Calculated properties

DFT-HSE06 predicts that strontium calcium selenide (Sr2CaSe3) [Cmcm, #63] has an average bond length from Sr to its 6 closest atoms of 3.117 Å.
DFT-r2SCAN predicts that the Sr-Ca-Ru-Ga compound SrCa3Ru2Ga2 [Cm, #8] has an average bond length from Sr to its 6 closest atoms of 3.222 Å and an average bond length from Ca to its 6 closest atoms of 3.103 Å.
DFT-r2SCAN predicts that barium strontium tin sulfide (Ba2Sr2SnS5) [Cm, #8] has an average bond length from Sr to its 6 closest atoms of 3.051 Å and an average bond length from Ba to its 6 closest atoms of 3.148 Å.
DFT-HSE06 gives barium strontium tin telluride (BaSr5Sn2Te8) [Amm2, #38] an average bond length from Sr to its 6 closest atoms of 3.353 Å.